First-principles data

Compound, Space group, Case, Functional, Result
Ti₃VAl₂C₂, "P3m1, #156", "Ta_Ti (site 3 of 3), 1/12 substitution", r²SCAN+rVV10, substitution energy E_sub 0.34 eV
Na2AlGaSi4O12, C2, -, MACE-MPA-0 (machine-learned potential), polycrystalline shear modulus in the Voigt-Reuss-Hill approximation 71.05 GPa; E_Hill 177.4 GPa; frequency of the highest optical mode at Γ in the computed cell 1027 1/cm; excess enthalpy over a mechanical mixture of C2/c NaAlSi₂O₆ and C2/c NaGaSi₂O₆ 0.492 meV per atom; ν_VRH 0.248; polycrystalline longitudinal sound velocity 7.820 km/s